Computed values

Formula	Case	Functional	Remark	O K-edge XANES onset energy at σ = 0.25 Mb [eV]	O K-edge XAS centroid (528–548 eV) [eV]	Photon energy at the only peak of the oxygen K-edge X-ray absorption spectrum [eV]
low-density amorphous InGaZnO4 (4.75 g/cm³)	O atom (neighbours Ga at 1.86 Å (which has 4 O), Zn at 2.00 Å (3 O), Zn at 2.06 Å (4 O), In at 2.32 Å (6 O)), sample 8, generated by quenching, no defect introduced, smeared by 1 eV, energy axis anchored to the peak position measured for ZnO	r²SCAN with half a core hole	such values missed their lab check; a learned potential made the glass	532.06	538.87	538.2